* RhO$_2$H (space group P2$_1$/c): r2SCAN ΔE$_f$ -1.0 eV atom⁻¹
* Tl4MoO5 (space group Cc): r2SCAN ΔE$_f$ -1.3 eV atom⁻¹
* Cd$_3$Tl$_2$Se$_4$ (space group C2/c): r2SCAN+rVV10 ΔE$_f$ -0.6 eV atom⁻¹
* Au$_4$Cs$_2$SbP (space group I-4m2): HSE06 ΔE$_f$ -0.4 eV atom⁻¹
* CsMn4AsS3 (space group Amm2): r2SCAN ΔE$_f$ -1.0 eV atom⁻¹
* FeFrF$_3$ (space group Ama2): r2SCAN+U ΔE$_f$ -2.7 eV atom⁻¹
* FeMn$_2$W$_2$B$_5$ (space group Cmcm): r2SCAN ΔE$_f$ -0.4 eV atom⁻¹
* ThCeN$_2$ (space group P4/nmm): r2SCAN ΔE$_f$ -1.7 eV atom⁻¹
* 1:2 ordered perovskite Ta$_2$MgBa$_3$O$_9$, NSP calculation: r2SCAN ΔE$_f$ -3.3 eV atom⁻¹
* Ti3Zn2B5 (space group R-3m): PBE ΔE$_f$ -0.8 eV atom⁻¹
* MnNa$_2$Se$_3$ (space group C2/m): r2SCAN+rVV10 ΔE$_f$ -1.0 eV atom⁻¹
* Ta$_2$Hf$_2$Mg$_3$S$_8$ (space group Cm): r2SCAN ΔE$_f$ -1.5 eV atom⁻¹
* Nb3Ni4Ge2Sb2 (space group Pmm2): r2SCAN ΔE$_f$ -0.4 eV atom⁻¹
* LuLaS$_3$ (space group Pnma): r2SCAN+rVV10 ΔE$_f$ -2.4 eV atom⁻¹
* Pt$_2$AcLaGe$_6$ (space group P4mm): r2SCAN ΔE$_f$ -0.8 eV atom⁻¹
* 3R-AlAgO$_2$: r2SCAN ΔE$_f$ -2.2 eV atom⁻¹
* Ni$_2$MgCa$_2$ (space group P4/mbm): r2SCAN ΔE$_f$ 0.0 eV atom⁻¹
* Ti$_2$SiTe$_2$ (space group R-3m): PBE ΔE$_f$ -0.6 eV atom⁻¹
* Ir$_4$LaB$_4$ (space group P4$_2$/n): PBE ΔE$_f$ -0.6 eV atom⁻¹
* double perovskite WCa$_3$O$_6$: HSE06 ΔE$_f$ -2.8 eV atom⁻¹; vs measured: formation enthalpy = -2933 kJ/mol (298 K)
* ZrI2Cl2 (space group Cmmm): PBE ΔE$_f$ -1.3 eV atom⁻¹
* Ir$_3$Ni$_3$WTa (space group P-6m2): r2SCAN ΔE$_f$ -0.4 eV atom⁻¹
* Co$_2$Fe$_2$Si (space group R-3m): r2SCAN ΔE$_f$ -0.3 eV atom⁻¹
* S$_5$Cl$_6$O$_4$ (space group C2): r2SCAN+D4 ΔE$_f$ -0.5 eV atom⁻¹
* TmAgTe2 (space group P-421m): HSEsol ΔE$_f$ -1.1 eV atom⁻¹
* FeAgRb$_2$Cl$_6$ (space group Fm-3m): PBE0 ΔE$_f$ -1.5 eV atom⁻¹
* PtRh$_3$Na$_2$B$_4$ (space group C222): r2SCAN ΔE$_f$ -0.4 eV atom⁻¹
* AlCuO$_2$ (space group I-4m2): PBE ΔE$_f$ -1.9 eV atom⁻¹
* CoF3 (space group Pnma): r2SCAN+U ΔE$_f$ -2.1 eV atom⁻¹; vs measured: CoF3 (R-3c): formation enthalpy = -790 kJ/mol, or -2.05 eV/atom (298 K)
* Ir$_3$OsNa$_2$B$_4$ (space group C2), NSP calculation: r2SCAN ΔE$_f$ -0.2 eV atom⁻¹
* ScCs$_3$SiS$_5$ (space group C2/m): HSE06 ΔE$_f$ -1.5 eV atom⁻¹
* AlLiRb$_2$F$_6$ (space group Fm-3m): r2SCAN0 ΔE$_f$ -3.5 eV atom⁻¹